Computed values

At the r2SCAN+rVV10 level, a-ZnO-SiO2-In2O3-WO3 (20.8 mol% SiO2, 9.8 mol% WO3 and 9.3 mol% In2O3, balance ZnO) (remark: a learned potential made the glass) shows a mass density of 5.460 g/cm3, a modulus of elasticity of 80.176 GPa, a mean coordination of the cations of 4.607, a bond length averaged over all bonds of 1.954 Å and an E_form of -2.034 eV/atom.
At the r²SCAN level, Ni83P11Zr6 amorphous alloy (remark: a learned potential made the glass; some cells are partly ordered) shows a mass density of 8.46 g/cm3.
According to r2SCAN with HSE06's shift, a-Hf0.88Sr0.12O1.34N0.36 (remark: a learned potential made the glass) has a computed Tauc band gap of 4.022 eV and a refractive index at 633 nm of 2.206.
At the r2SCAN+rVV10 level, a-SnO2-ZrO2-MgO-Ga2O3 (28.6 mol% ZrO2, 22 mol% MgO and 9.9 mol% Ga2O3, balance SnO2) (remark: a learned potential made the glass; this method failed its lab check; its conductivities tend to be low) shows a κAF(100 K) of 0.456 W/(m·K), a κAF(150 K) of 0.632 W/(m·K), a κAF(200 K) of 0.756 W/(m·K), a κAF(250 K) of 0.843 W/(m·K), a κAF(400 K) of 0.980 W/(m·K) and a κAF(500 K) of 1.02 W/(m·K).